Simulation summary

cubic NbNiCuAl (#216) was studied in DFT (r2SCAN), where its Nb 4d PDOS at E_F (states/eV/Nb atom) equals 1.09, its Ni 3d PDOS at E_F (states/eV/Ni atom) equals 0.62, its Cu 3d PDOS at E_F (states/eV/Cu atom) equals 0.075 and its Al 3p PDOS at E_F (states/eV/Al atom) equals 0.21. TlSrO2Br (P21/m) was studied in r²SCAN+rVV10, where its average Tl Bader charge equals 1.46 e, its average Sr Bader charge equals 1.62 e, its average Br Bader charge equals -0.73 e and its average O Bader charge equals -1.18 e. orthorhombic Na2ZnAlF7 (#74) was studied in DFT (r2SCAN), where its electronic band gap at the r2SCAN level without SOC equals 5.64 eV. tetragonal Ac2Sc2Si2C (#139) was studied in DFT (r2SCAN), where its d_NN(Sc–C) equals 2.27 angstrom, its d_NN(Ac–C) equals 2.72 angstrom and its d_NN(Sc–Si) equals 3.00 angstrom. Within hybrid DFT (HSE06), orthorhombic RbTlCu2Br4 (#23) is found to have a calculated band-gap energy of 3.72 eV. Within DFT (r2SCAN), cubic ZnAlCr4S8 (#216) is found to have a mean energy of the filled sulfur 3p states measured from the Fermi level of -4.73 eV. Within r²SCAN shifted to the HSE06 gap, tetragonal K2InGaO4 (#82) is found to have an optical absorption edge at 1 μm⁻¹ (direct transitions only) of 3.86 eV, a calculated absorption onset relative to the band gap of 0.04 eV, an optical absorption edge at 10 μm⁻¹ (direct transitions only) of 4.50 eV, a direct-transition absorption coefficient α(589 nm) of 0.00 per μm and an ideal PCE at 0.5 μm absorber thickness (direct transitions only) of 0.1 %. monoclinic LiCuSnS3 (#11) was studied in r²SCAN shifted to the HSE06 gap, where its calculated absorption onset relative to the band gap equals 0.04 eV, its optical absorption edge at 10 μm⁻¹ (direct transitions only) equals 2.28 eV, its direct-transition absorption coefficient α(589 nm) equals 8.0 per μm and its ideal PCE at 0.5 μm absorber thickness (direct transitions only) equals 29.0 %.